{"formula": "TiTaNbIr", "sg": "F-43m", "xc": "PET-OMAD-S (machine-learned potential)", "remark": "without LO-TO splitting", "highest zone-center phonon frequency [cm-1]": 238}